Simulation summary

Cr3NaK2H12 (C2/c)
functional: DFT-r2SCAN
calculated density: 2.22 g/cm³
decomposition energy ΔE_d (compound minus competing phases): 27 meV/atom
cohesive energy (E_coh): 2.45 eV/atom

Zn2Ag2SiO5 (C2)
functional: DFT-r2SCAN
ΔE_f: -1.56 eV/atom

MoTi2CuO6 (P-1)
functional: r²SCAN+U
maximum magnetic moment on an individual atom: 1.22 μ_B
saturation magnetization: 0.29 T
modulus of the electron spin polarization P(E_F): 100 %
energy gain of the FM state over the most stable alternative spin configuration: 7 meV per magnetic atom

BeSi2Sb2 (I-4)
functional: r²SCAN+rVV10
average volume per atom: 23.4 A^3/atom

Y2V2O7 (Fd-3m)
functional: r²SCAN+U
magnetic moment per atom: 0.18 Bohr magnetons per atom

CrAlCoBSe6 (P-1)
functional: r²SCAN+rVV10
maximum magnetic moment on an individual atom: 2.84 μ_B
saturation magnetization: 0.00 T
energy gain of the FM state over the most stable alternative spin configuration: -9 meV per magnetic atom

PbTcNa2 (F-43m), treated as non-magnetic
functional: DFT-r2SCAN
average volume per atom: 20.2 A^3/atom

Sn2InCo (P-3m1)
functional: DFT-r2SCAN
average volume per atom: 21.3 A^3/atom

TaCrScO7 (C2)
functional: r²SCAN+rVV10
ΔE_f: -2.70 eV/atom

Bi8Rh7Ti9 (F-43m)
functional: r²SCAN+rVV10
remark: the magnetic order is undecided
maximum magnetic moment on an individual atom: 1.47 μ_B
saturation magnetization: 0.12 T

V5Os3B12 (P-6m2)
functional: DFT-r2SCAN
ΔE_f: -0.59 eV/atom

ThLaCaB3N6 (P-1)
functional: r²SCAN+rVV10
incompressibility: 145 GPa

MoAlNd2O6 (P2_1/c)
functional: DFT-r2SCAN
remark: 4f moments left out
maximum magnetic moment on an individual atom: 1.60 μ_B
saturation magnetization: 0.00 T
energy gain of the FM state over the most stable alternative spin configuration: -7 meV per magnetic atom

Mn2Fe3Co7Ga2 (R-3m)
functional: DFT-r2SCAN
maximum magnetic moment on an individual atom: 3.07 μ_B
saturation magnetization: 1.71 T
modulus of the electron spin polarization P(E_F): 4 %
energy gain of the FM state over the most stable alternative spin configuration: 62 meV per magnetic atom

BeNaSb (P2_13)
functional: DFT-r2SCAN
ΔE_f: -0.14 eV/atom

Co3VY (R-3m)
functional: DFT-r2SCAN
calculated density: 6.76 g/cm³
decomposition energy ΔE_d (compound minus competing phases): 76 meV/atom
cohesive energy (E_coh): 4.66 eV/atom
Fermi-level density of states: 0.56 per eV per atom